In3Al2As5 (Imm2) by GGA-PBEsol => mean electron effective mass 0.03 m_e
Al4SbPAs2 (Pm) by PBE+D3 (remark: doubtful) => mean electron effective mass 0.23 m_e
InGa2Al3As2P4 (#8) by DFT-LDA => mean electron effective mass 0.18 m_e
Ga2TeSe (P63mc), sheet, 2 layers by GLLB-SC => mean electron effective mass 0.17 m_e
InAlO3 (C2/m) by GGA-PBE => mean electron effective mass 0.26 m_e
Al2HfMoO8 (Cm) by GGA-PBEsol => mean electron effective mass 1.98 m_e
Pb4GeSeTe4 (#160) by MS2 (remark: doubtful) => mean electron effective mass 0.13 m_e
ordered In0.5Ga0.5S0.375Se0.625 (#6) by DFT-LDA => mean electron effective mass 0.10 m_e
ordered Ba0.5Sr0.5Zr0.5Ti0.5O3 (#216) by GGA-PBEsol => mean electron effective mass 0.58 m_e
rhombohedral MoS2, atomically thin sheet, 2-layer-thick film by non-SCC DFTB+LJ (tight binding) => mean electron effective mass 0.60 m_e
Sc3In2GaN6 (#146) by r2SCAN+D3(BJ) => mean electron effective mass 0.21 m_e
MgCd2ZnS4 (Cm) by GGA-PBEsol => mean electron effective mass 0.17 m_e
ordered ZrSn0.5Ge0.5O4 (#121) by GGA-PBE => mean electron effective mass 0.45 m_e
ordered Sn0.5Ge0.5S0.75Te0.25 (#6) by rSCAN (remark: doubtful) => mean electron effective mass 0.24 m_e
ordered Sn0.5Si0.5O2 (#71) by DFT-LDA => mean electron effective mass 0.26 m_e
ordered Cs2Hf0.5Zr0.5Br6 (#166) by r2SCAN meta-GGA (remark: doubtful) => mean electron effective mass 2.02 m_e
CsRbO (F-43m) by GGA-PBEsol => mean electron effective mass 0.33 m_e
Sb6SSe2Te6 (#8) by r2SCAN+D3(BJ) => mean electron effective mass 0.20 m_e
ordered PbS0.8Se0.2 (#166) by MS2 (remark: doubtful) => mean electron effective mass 0.14 m_e
BiBr3 (P-31m) by PBE+D3(BJ) => mean electron effective mass 0.50 m_e
Sc2AlIn3N6 (#8) by rev-vdW-DF2 => mean electron effective mass 0.20 m_e
As2Se3 (#12), atomically thin sheet, 2-layer-thick film by PBE+D3(BJ) => mean electron effective mass 0.13 m_e
ZrSi2O6 (C222) by GGA-PBE => mean electron effective mass 0.65 m_e
ε-InSe (#187), atomically thin sheet, 3-layer-thick film by vdW-DF2 => mean electron effective mass 0.14 m_e